Simulation summary

DFT (r2SCAN) run on zirconium carbide Zr9C8 (space group P-31m), dilute solid solution of copper finished: change in supercell volume due to one Cu atom = 9.1 Å³
DFT (r2SCAN) run on titanium carbide Ti7C6 (space group R-3m), dilute solid solution of copper finished: change in supercell volume due to one Cu atom = -3.1 Å³, ΔH_sol(saturation) − ΔH_sol(elemental reference) = 0.00 eV
DFT (r2SCAN) run on B1 ZrC, dilute solid solution of copper finished: change in supercell volume due to one Cu atom = 9.8 Å³